Computed values

BaLaCu$_2$O$_6$ [P4/mmm] by GGA-PBE → atomic volume 12 Å³/atom
Nb$_4$VN$_5$ [P-6m2], biaxial ε$_∥$ = -1%, (0001) plane by GGA-PBEsol → lattice strain Δd/d$_0$ of the (0001) planes 0.379 %
CrNbSe$_4$ [P-6m2] by rVV10 (remark: doubtful) → calculated band gap E$_g$ 0.0 eV
ZrGeSi$_2$O$_8$ [C2/m], pressure: 8 GPa by GGA-PBEsol → orientationally averaged effective hole mass (harmonic average) 1.458 mₑ